{"compound": "WHoO4Br", "space_group": "P-1", "method": "DFT-r2SCAN", "density [g/cm³]": 6.62, "energy above competing phases [meV/atom]": -14}
{"compound": "Cu16Se3S5", "space_group": "Pm", "method": "DFT-r2SCAN", "density [g/cm³]": 5.81, "energy above competing phases [meV/atom]": 43, "cohesive energy [eV/atom]": 3.68}
{"compound": "AlMg4LiK6Sb2As4", "space_group": "C222", "method": "r2SCAN+rVV10", "density [g/cm³]": 3.06, "energy above competing phases [meV/atom]": 22, "cohesive energy [eV/atom]": 2.78}
{"compound": "Be2MgTe3", "space_group": "Cmc2_1", "method": "DFT-r2SCAN", "density [g/cm³]": 4.53, "energy above competing phases [meV/atom]": 34, "cohesive energy [eV/atom]": 3.32}